Computed values

According to GGA-PBEsol, a (11-20) thin film of TaNi2P2 (about 15 Å thick (on the ordered crystal's own axes)) has a calculated band-gap energy of 0.00 eV. At the r²SCAN+D3(BJ) level, a 2D form of ZrSSe (space group P2/m) (4 layers) shows a directionally averaged hole effective mass (harmonic mean) of 0.222 mₑ. At the GGA-PBEsol level, a (110)-oriented surface of ZrGeO4 (space group I4_1/amd) (4.7 Å film) shows a valence band maximum below the vacuum level of 7.73 eV. At the PET-OMat-S (machine-learned potential) level, TiTa4Nb5 (space group P4/mmm) shows a single-crystal elastic constant C44 of 8.84 GPa, a Poisson's ratio ν_H in the Hill approximation of 0.454, a polycrystalline P-wave velocity of 4.036 km s⁻¹, a transverse wave speed c_T in a polycrystalline solid of 1.175 km s⁻¹ and an elastic Debye temperature θ_D of 151.8 K.